With PBEsol, we obtain for NbTi2SiC4 [P3m1] a DOS near E_F (about ±0.2 eV) of 0.454 states/eV per atom, a G_H of 64.94 GPa, a VRH Young's modulus of 174.5 GPa, a C11 of 292.5 GPa, a C12 of 132.9 GPa and a C13 of 126.4 GPa.